First-principles data

Calculations on S2 Sn1 Sr1 (R$\bar{3}$m, #166) with r2SCAN yield a density of 4.23 g/cm³, an energy above competing phases of 99 meV/atom and a cohesive energy of 4.11 eV/atom. With r2SCAN+rVV10, we obtain for Ge2 Mg4 Te3 (P6$_3$/mmc, #194) a density of 4.82 g/cm³, an energy above competing phases of 127 meV/atom, a cohesive energy of 3.16 eV/atom and a states at Fermi level of 0.19 per eV per atom.